DFT results

## Ti-substituted ZrO2 with the tetragonal P42/nmc structure and an Ti cation fraction of 3.12%, cell and ions relaxed to zero stress, single Zr31TiO64 SQS cell
DFT (LDA) results
remark: not checked against measurements
minimum pseudocubic lattice parameter: 5.028 Å
b_pc (a_pc ≤ b_pc ≤ c_pc): 5.028 Å
long-axis lattice parameter of the pseudocubic cell: 5.104 Å

## gas-phase dissociative electron attachment e⁻ + AsMe2(NCO) → AsMe2⁻ + NCO
B2GP-PLYP-D3(BJ)//ωB97X-D3(BJ) results
remark: not checked against measurements
thermodynamic threshold energy at 0 K: 3.01 eV

## amorphous In-Ga-Zn oxide (In:Ga:Zn = 5:1:3), Zn atom (bonded to 5 O; to 4 O without the defect; 3.24 Å from the defect) at an O vacancy (charge 0; the missing O was bonded to 4 In; nearest metals In at 1.7 Å, In at 1.9 Å, In at 2.1 Å, In at 2.6 Å and Zn at 3.2 Å)
LAK on r2SCAN geometries results
remark: such values missed their lab check; a learned potential made the glass; it may ionize in a larger cell
electric quadrupole interaction constant C_Q(⁶⁷Zn): 8.8 MHz

## dissociative electron attachment to gas-phase Ga(CF3) giving CF3⁻ and Ga
B2GP-PLYP-D3(BJ)//ωB97X-D3(BJ) results
remark: not checked against measurements
thermodynamic threshold energy at 0 K: 1.10 eV

## a-In–Ga–Zn–O with cation ratio In:Ga:Zn = 2:3:1, O atom (bonded to 2 In, 1 Ga and 1 Zn at 1.86 to 2.30 Å), sample 1, generated by quenching, no defect introduced
HSE06 on r2SCAN geometries results
remark: such values missed their lab check; a learned potential made the glass
¹⁷O C_Q: -1.35 MHz

## AlCl3 on fluorinated anatase-phase TiO2(101) with terminal and bridging F densities of 5.2 and 5.2 nm⁻², molecularly adsorbed at 0.86 per nm²
rev-vdW-DF2//r2SCAN+rVV10 results
remark: not checked against measurements
E_ads (vs. ½ Al2Cl6): -0.13 eV

## the reaction MoHF4* + H* → MoF4* + H2* on Mo(110)
harmonic transition-state theory on rev-vdW-DF2 results
remark: this method missed its lab check on barriers; only an estimate, as no saddle converged
log10 of the forward rate coefficient in s⁻¹ per surface site at 200 °C, for unit coverages of the reactants: -6.7
log10 of the forward rate coefficient in s⁻¹ per surface site at 300 °C, for unit coverages of the reactants: -3.3
log10 of the forward rate coefficient in s⁻¹ per surface site at 400 °C, for unit coverages of the reactants: -1.0
300 °C reverse rate constant per site at unit coverages, log10(k/s⁻¹): 0.3

## isolated system of one neutral sodium atom and one neutral vanadium atom, lowest-lying state found, measured from the free-atom dissociation limit
scalar-relativistic ωB97M-V results
remark: not checked against measurements
interaction energy at a separation of 1 Å: 57.35 eV
interaction energy at a separation of 1.1 Å: 37.17 eV
interaction energy at a separation of 1.2 Å: 23.90 eV
interaction energy at a separation of 1.3 Å: 15.44 eV
interaction energy at a separation of 1.4 Å: 10.11 eV
interaction energy at a separation of 1.5 Å: 6.748 eV

## clean Ru(0001) surface, C atom (bonded to 3 H and Si; C-Si 1.86 Å; one of 2 alike) of intact adsorbed SiHMe3, surface coverage 0.99 nm⁻²
RPBE ΔSCF on r2SCAN+rVV10 geometries results
remark: its lab check passed, but had no case like this; at best metastable, as a reacted form is lower
C 1s core-electron binding energy (CEBE) from E_F on a scale anchored to one measured line: 284.00 eV

## wurtzite AlN with 8.33% B and 8.33% Lu on the cation sublattice, zero pressure, single Al40B4Lu4N48 SQS realization, lowest switching path found with all atoms free to move independently, 48 f.u.
DFT-PBEsol results
remark: not checked against measurements
switching barrier E_b: 77.7 meV per formula unit

## the reaction Al(CH3CH(CH2)CH3)Br2* → Al(CH3CH(CH2)CH3)Br* + Br* on Al-terminated γ-TiAl(110)
optB88-vdW//rev-vdW-DF2 results
remark: this method puts whole depositions too far uphill
ΔE_rxn (species adsorbed separately): 0.13 eV

## the gas-phase dissociative ionization e⁻ + IrF2Cl → IrFCl⁺ + F + 2 e⁻
r2SCAN-D4//ωB97X-D3(BJ) results
remark: not checked against measurements
thermodynamic threshold energy at 0 K: 13.52 eV

## gas-phase reaction AsH2(tBu) → As(tBu) + H2
PBE0-D3(BJ) results
remark: not checked against measurements
enthalpy change of the reaction at 298 K: 166.5 kJ mol⁻¹
reaction entropy at a temperature of 298 K and a pressure of 1 bar: 119 J/(mol K)

## an isolated pair of neutral Be and Bi atoms, lowest electronic state found, head-on collision, by centre-of-mass energy
scalar-relativistic r2SCAN results
remark: not checked against measurements
closest-approach distance at 300 eV: 0.627 Å
closest-approach distance at 1000 eV: 0.4103 Å
closest-approach distance at 3000 eV: 0.2619 Å

## InGaZnO4 with an amorphous structure, O atom (bonded to 1 In, 1 Ga and 1 Zn; 2.84 Å from the defect) at an O vacancy holding one H (charge +1; as H on metal; the missing O was bonded to 2 In, 1 Ga and 1 Zn; nearest metals In at 2.0 Å, Zn at 2.1 Å, Ga at 2.2 Å, In at 2.8 Å and Zn at 3.2 Å)
HSE06 on r2SCAN geometries results
remark: such values missed their lab check; a learned potential made the glass
¹⁷O C_Q: 5.15 MHz

## heavily boron-doped ZnO (P63mc, 2.78% of the zinc replaced, 1.2×10²¹ dopant atoms/cm³), periodic dopants in the neutral charge state, lattice vectors of the r2SCAN-relaxed undoped host, spin-orbit effects omitted
DFT (r2SCAN) results
remark: not checked against measurements
Fermi level relative to the conduction band minimum: 1.193 eV

## gaseous Mo(CO)(NH3), name: ammine(carbonyl)molybdenum
ωB97X-D3(BJ) results
zero-point energy: 1.210 eV
lowest vibrational frequency in the harmonic approximation: 60 cm⁻¹
max. harmonic vib. freq.: 3597 cm⁻¹

## unsupported (111) nanosheet comprising 5 cationic layers of orthorhombic Pca21-ZrO2, polar c axis, -3% in-plane biaxial strain, 1 OH⁻ on the P+ face and 1 H⁺ on the P− face per 43 Å²
r2SCAN+rVV10 results
remark: not checked against measurements
ratio of mid-film to bulk polar displacement along the bulk polar direction: 100 %
magnitude of the in-plane cation off-centering relative to the anions at the slab center: 0.242 Å
cation off-centring towards the positive face, measured relative to the anions at the film centre: 0.197 Å

## the intermediate in the aqueous cleavage of the B-F bond of [B(OH)F2-F]⁻ by water, 3 further explicit waters, in pure water, dissociative path; at this point: with the bond broken and nothing in its place
ωB97M-V/SMD//B3LYP-D4 results
central B atomic charge (IAO): 1.14 e
leaving-fluorine IAO charge: -0.67 e

## WO(CH3)F3 on W(110)
rev-vdW-DF2 results
remark: some starts fell apart, so it may be short-lived
longest C–H bond in the adsorbed species: 1.16 Å
longest W–F bond in the adsorbed species: 2.10 Å
W–O bond length in the adsorbate: 2.14 Å

## HI on Ni/Si-terminated NiSi(111)
optB88-vdW//rev-vdW-DF2 results
remark: the same calculation in rev-vdW-DF2 missed its lab check on binding energies; some starts fell apart, so it may be short-lived
free energy of adsorption with harmonic vibrational contributions at 200 °C and 10 Pa: 0.63 eV
free energy of adsorption with harmonic vibrational contributions at 300 °C and 10 Pa: 0.84 eV
free energy of adsorption with harmonic vibrational contributions at 400 °C and 10 Pa: 1.04 eV

## Si, Ge–vacancy pair, net magnetization 0 μB (q = +2), 1 μB (q = +1)
HISS results
remark: such values missed their lab check
lattice relaxation energy in charge state +2, starting from the relaxed structure of charge state +1: 0.10 eV
electron–phonon coupling strength (Huang–Rhys factor) in charge state +2, from the geometry of charge state +1: 5.4
effective harmonic phonon energy of the q = +2 potential energy curve in the +2/+1 configuration coordinate diagram: 19 meV
lattice relaxation energy in charge state +1, starting from the relaxed structure of charge state +2: 0.11 eV
electron–phonon coupling strength (Huang–Rhys factor) in charge state +1, from the geometry of charge state +2: 5.4
effective harmonic phonon energy of the q = +1 potential energy curve in the +2/+1 configuration coordinate diagram: 20 meV

## the gas-phase dissociative electron attachment e⁻ + Ti(vinyl)(OMe)3 → Ti(vinyl)(OMe)2⁻ + OCH3
ωB97M-V//ωB97X-D3(BJ) results
remark: not checked against measurements; a ground state's spin is unsure
thermodynamic threshold energy at 0 K: 3.72 eV

## RuSi (space group Pm-3m), randomly placed Ru atoms on Si sites, 6.1 per 100 lattice sites, or 12% of the Si sites
r2SCAN on PBEsol geometries results
approximate Si share of the projected DOS at the Fermi level: 7 %
approximate Ru share of the projected DOS at the Fermi level: 93 %